Calculated properties

Task: estimate the PBEsol result for orthorhombic In$_2$GaP$_3$ in Imm2 (remark: without LO-TO splitting).
Answer: ω$_{max}$(Γ) 360 cm⁻¹